{"compound": "MgCd3ZnS3Se2", "space_group": "Cm", "method": "r²SCAN", "enthalpy of formation [eV per atom]": -0.96}
{"compound": "BaPdP", "space_group": "P213", "method": "r2SCAN-L", "electronic DOS in a window of about ±0.4 eV centered on the Fermi energy [states/eV per atom]": 0.441}
{"compound": "BaSiF6 (barium silicofluoride)", "space_group": "Fm-3m", "system": "(110) surface, 6.0 Å film", "method": "r²SCAN", "calculated band-gap energy [eV]": 6.54}
{"compound": "Ta5Nb4Pd", "space_group": "P4/mmm", "method": "GGA-PBEsol", "electronic DOS in a window of about ±0.4 eV centered on the Fermi energy [states/eV per atom]": 1.106}
{"compound": "anatase titania", "method": "evGW0@r2SCAN", "calculated width of the largest electronic gap close to E_F [eV]": 4.154, "calculated occupied-unoccupied gap [eV]": 4.154, "observed": "band gap = 3.28 eV (anatase, commercial powder, 9 m2/g)"}
{"compound": "Hf2MoSi2", "space_group": "P4/mbm", "system": "(101) surface, 11.4 Å film", "method": "TM", "remark": "doubtful: it includes the strain energy of another functional's geometry", "specific surface energy [J/m²]": 2.94}
{"compound": "LaRuSbO6", "space_group": "P312", "method": "sX-LDA", "calculated band-gap energy [eV]": 1.73}
{"compound": "YRhBi2", "space_group": "P4/nmm", "system": "(100) surface, 11.3 Å film", "method": "r²SCAN", "electron work function [eV]": 4.00}